First-principles data

crystal; symmetry; functional; density of states within about 0.4 eV of the Fermi level [states/eV per atom]
Ni2In3; P-3m1; r2SCAN; 0.334